Calculated properties

Q: What does PBEsol give for atomic nitrogen adsorbed on the (100) surface of TiN in Fm-3m, cubic (unreconstructed, with the step along [010], on the vicinal (501) surface with terraces 10.5 Å wide, one N per 8.4 Å of step, with N in the terrace's middle, bonded to 1 N of the terrace and 1 Ti of the terrace) (remark: not checked against measurements)?
A: The E − E(most stable terrace site) is 0.12 eV.

Task: estimate the PBEsol result for adsorbed atomic H on the (110) surface of RuAl in Pm-3m (unreconstructed, with the step along [1-11], on the vicinal (5 4 -1) surface with terraces 10.9 Å wide, one H per 10.3 Å of step, with H at the step, bonded to 1 Ru of the step's foot and 1 Ru of the terrace) (remark: not checked against measurements).
Answer: E − E(most stable terrace site) 0.04 eV

Q: What does r2SCAN+rVV10 on rescaled PBEsol geometries give for atomic boron adsorbed on the (0001) surface of Ru in P63/mmc, hexagonal (unreconstructed, with the B step (close-packed, with a triangular microfacet), on the vicinal (01-19) surface with terraces 10.5 Å wide on average, between A and B steps in turn, one B per 8.1 Å of step, with B at the step, in an hcp hollow, bonded to 1 Ru of the step's foot and 2 Ru of the terrace) (remark: not checked against measurements)?
A: The E − E(most stable terrace site) is -0.16 eV.

Task: estimate the r2SCAN+rVV10 on rescaled PBEsol geometries result for adsorbed atomic P on the (111) surface of Cu in Fm-3m (unreconstructed, with the B step (close-packed, with a triangular microfacet), on the vicinal (332) surface with terraces 11.7 Å wide, one P per 7.6 Å of step, with P in the terrace's middle, bonded to 4 Cu of the terrace) (remark: not checked against measurements).
Answer: E − E(most stable terrace site) 0.07 eV